Simulation summary

Feᵢ in diamond-cubic Ge (space group Fd3̄m) (under the most favourable growth conditions for the dopant, Δμ_Fe = -0.11 eV relative to the elemental phase) was studied in r2SCAN with HSE06 band edges (remark: an unsure finite-size correction; a lower state may be missing; the defect may not keep this charge in a larger cell; not checked against measurements), where its E_f(q = +3, E_F = E_VBM) equals 3.25 eV and its E_f(q = +2, E_F = E_VBM) equals 2.60 eV. Interstitial Ru in rhombohedral YOF (space group R-3m) (in the growth that favours it most, with chemical potentials relative to the elements of 0 eV for Ru) was studied in r2SCAN with HSE06 band edges (remark: a lower state may be missing; not checked against measurements), where its E_f(q = +2, E_F = E_VBM) equals -1.77 eV, its E_f(q = +1, E_F = E_VBM) equals 2.17 eV, its E_f(q = 0, E_F = E_VBM) equals 6.76 eV, its E_f(q = -1, E_F = E_VBM) equals 12.53 eV, its E_f(q = -2, E_F = E_VBM) equals 17.80 eV and its defect formation energy with E_F halfway between the VBM and CBM equals 4.87 eV. Within r2SCAN with HSE06 band edges + a polaron self-interaction correction, Ge_Ti in rutile TiO₂ (space group P4₂/mnm) (at the chemical-potential limit giving the lowest formation energy, Δμ(Ge) = -3.25 eV, Δμ(Ti) = -7.76 eV (elemental references)) (remark: not checked against measurements) is found to have an E_f(q = +1, E_F = E_VBM) of 0.08 eV. Y_Hf in ordered Hf₀.₅Zr₀.₅O₂ (space group P2₁) (ordered alloy, under the most favorable growth conditions for the defect, Δμ_Y = -8.3 eV and Δμ_Hf = -9.21 eV relative to the elemental phases) was studied in r2SCAN with HSE06 band edges + a polaron self-interaction correction (remark: not checked against measurements), where its E_f(q = 0, E_F = E_VBM) equals 1.78 eV.